Simulation summary

Ni2SnTe2 [P63/mmc] by r²SCAN+rVV10 -> electrons per atom (filled shells, Ni 3d) 8.9, band centre from the Fermi level (filled shells, Ni 3d) -2.08 eV, electrons per atom (filled shells, Sn 5s) 1.6, band centre from the Fermi level (filled shells, Sn 5s) -7.52 eV, electrons per atom (filled shells, Sn 5p) 2.7, band centre from the Fermi level (filled shells, Sn 5p) -3.60 eV
C₁₃H₁₆FN₅O₂S₂ [P-1] by r²SCAN+rVV10 -> electrons per atom (filled shells, N 2p) 3.5, band centre from the valence band top (filled shells, N 2p) -4.52 eV, electrons per atom (filled shells, S 3p) 2.6, band centre from the valence band top (filled shells, S 3p) -4.73 eV, electrons per atom (filled shells, F 2p) 5.2, band centre from the valence band top (filled shells, F 2p) -6.16 eV
RbAgHfF₆ [P-31c] by r2SCAN meta-GGA -> electrons per atom (filled shells, Rb 4p) 6.0, band centre from the valence band top (filled shells, Rb 4p) -8.52 eV, electrons per atom (filled shells, Ag 4d) 10, band centre from the valence band top (filled shells, Ag 4d) -0.46 eV, electrons per atom (filled shells, Hf 5d) 1.4, band centre from the valence band top (filled shells, Hf 5d) -4.61 eV
MgSb₂Se₄ [C2/m] by r²SCAN+rVV10 -> electrons per atom (filled shells, Sb 5s) 1.9, band centre from the valence band top (filled shells, Sb 5s) -8.53 eV, electrons per atom (filled shells, Sb 5p) 2.5, electrons per atom (filled shells, Se 4p) 4.7, band centre from the valence band top (filled shells, Se 4p) -2.70 eV
FeCoSb₄ [P2/m] by r2SCAN meta-GGA -> electrons per atom (filled shells, Sb 5p) 3.3, band centre from the Fermi level (filled shells, Sb 5p) -3.25 eV
Tl2Cu2ZrSe4 [C2/m] by r2SCAN meta-GGA -> electrons per atom (filled shells, Se 4p) 4.7, band centre from the valence band top (filled shells, Se 4p) -3.42 eV
Bi₄SbS₇ [Cm] by r²SCAN+rVV10 -> electrons per atom (filled shells, Bi 6s) 2.0, band centre from the Fermi level (filled shells, Bi 6s) -11.57 eV, electrons per atom (filled shells, Bi 6p) 2.2, electrons per atom (filled shells, Sb 5s) 1.9, band centre from the Fermi level (filled shells, Sb 5s) -9.21 eV, electrons per atom (filled shells, Sb 5p) 2.4
ZrPd12Cu6 [R-3] by r2SCAN meta-GGA -> electrons per atom (filled shells, Zr 4d) 2.7, band centre from the Fermi level (filled shells, Zr 4d) -3.27 eV, electrons per atom (filled shells, Pd 4d) 9.4, band centre from the Fermi level (filled shells, Pd 4d) -2.68 eV, electrons per atom (filled shells, Cu 3d) 9.8, band centre from the Fermi level (filled shells, Cu 3d) -2.15 eV
La2GeAt2 [R-3m] by r²SCAN+rVV10 -> electrons per atom (filled shells, Ge 4p) 3.3, band centre from the valence band top (filled shells, Ge 4p) -0.53 eV, electrons per atom (filled shells, At 6p) 5.2, band centre from the valence band top (filled shells, At 6p) -2.72 eV
CaP₇ [P2₁/c] by r2SCAN meta-GGA -> electrons per atom (filled shells, P 3p) 3.5, band centre from the valence band top (filled shells, P 3p) -3.94 eV
Nb₅MnRu₁₀B₄ [P4/m] by r2SCAN meta-GGA -> electrons per atom (filled shells, Nb 4d) 4.0, band centre from the Fermi level (filled shells, Nb 4d) -2.99 eV, electrons per atom (filled shells, Mn 3d) 5.5, band centre from the Fermi level (filled shells, Mn 3d) -2.73 eV, electrons per atom (filled shells, Ru 4d) 7.2, band centre from the Fermi level (filled shells, Ru 4d) -3.14 eV
SrPtZn4 [P-6m2] by r2SCAN meta-GGA -> electrons per atom (filled shells, Pt 5d) 9.4, band centre from the Fermi level (filled shells, Pt 5d) -3.28 eV, electrons per atom (filled shells, Zn 3d) 10, band centre from the Fermi level (filled shells, Zn 3d) -7.60 eV
Ba₃Sn₂VO₉ [C2/m] by r²SCAN+U -> electrons per atom (filled shells, V 3d) 2.9, band centre from the valence band top (filled shells, V 3d) -3.34 eV, electrons per atom (filled shells, O 2p) 5.2, band centre from the valence band top (filled shells, O 2p) -2.92 eV
Y6Cu5Ga [Cmmm] by r2SCAN meta-GGA -> electrons per atom (filled shells, Ga 4p) 2.6, band centre from the Fermi level (filled shells, Ga 4p) -1.95 eV
Ag₃Zn₅ [Cmmm] by r2SCAN meta-GGA -> electrons per atom (filled shells, Ag 4d) 9.9, band centre from the Fermi level (filled shells, Ag 4d) -5.58 eV, electrons per atom (filled shells, Zn 3d) 10, band centre from the Fermi level (filled shells, Zn 3d) -7.95 eV
CoSb2 [Pnnm] by r2SCAN meta-GGA -> electrons per atom (filled shells, Co 3d) 8.1, band centre from the Fermi level (filled shells, Co 3d) -1.63 eV, electrons per atom (filled shells, Sb 5s) 1.7, band centre from the Fermi level (filled shells, Sb 5s) -9.35 eV, electrons per atom (filled shells, Sb 5p) 3.3, band centre from the Fermi level (filled shells, Sb 5p) -3.24 eV
Zr₃Ti₂Rh₃ [Immm] by r2SCAN meta-GGA -> electrons per atom (filled shells, Zr 4d) 3.0, band centre from the Fermi level (filled shells, Zr 4d) -2.80 eV, electrons per atom (filled shells, Ti 3d) 2.9, band centre from the Fermi level (filled shells, Ti 3d) -1.46 eV, electrons per atom (filled shells, Rh 4d) 8.3, band centre from the Fermi level (filled shells, Rh 4d) -3.37 eV
InHfNbO₆ [P-31c] by r2SCAN meta-GGA -> electrons per atom (filled shells, Nb 4d) 2.5, band centre from the valence band top (filled shells, Nb 4d) -3.48 eV, electrons per atom (filled shells, O 2p) 4.9, band centre from the valence band top (filled shells, O 2p) -2.07 eV
SmGa₂ [P6/mmm] by r2SCAN meta-GGA -> electrons per atom (filled shells, Sm 5d) 2.0, band centre from the Fermi level (filled shells, Sm 5d) -1.88 eV, electrons per atom (filled shells, Ga 4s) 1.0, band centre from the Fermi level (filled shells, Ga 4s) -7.05 eV, electrons per atom (filled shells, Ga 4p) 2.3, band centre from the Fermi level (filled shells, Ga 4p) -2.62 eV
Sc₆Ge₂AsSe₃ [C2/m] by r2SCAN meta-GGA -> electrons per atom (filled shells, Sc 3d) 1.8, band centre from the Fermi level (filled shells, Sc 3d) -2.82 eV, electrons per atom (filled shells, Ge 4s) 1.4, band centre from the Fermi level (filled shells, Ge 4s) -8.55 eV, electrons per atom (filled shells, Ge 4p) 3.4, band centre from the Fermi level (filled shells, Ge 4p) -2.03 eV
Nb₄Sn₂CN [P-3m1] by r2SCAN meta-GGA -> electrons per atom (filled shells, C 2p) 3.2, band centre from the Fermi level (filled shells, C 2p) -4.72 eV, electrons per atom (filled shells, N 2p) 4.0, band centre from the Fermi level (filled shells, N 2p) -6.56 eV
Pd₆Zn₅As [Immm] by r2SCAN meta-GGA -> electrons per atom (filled shells, Pd 4d) 9.5, band centre from the Fermi level (filled shells, Pd 4d) -3.35 eV, electrons per atom (filled shells, Zn 3d) 10, band centre from the Fermi level (filled shells, Zn 3d) -7.58 eV, electrons per atom (filled shells, As 4s) 1.7, band centre from the Fermi level (filled shells, As 4s) -11.65 eV
TaNiIrAl [F-43m] by r2SCAN meta-GGA -> electrons per atom (filled shells, Al 3p) 2.5, band centre from the Fermi level (filled shells, Al 3p) -4.37 eV
ZnGaF₆ [R-3] by r2SCAN meta-GGA -> electrons per atom (filled shells, F 2p) 5.6, band centre from the valence band top (filled shells, F 2p) -1.87 eV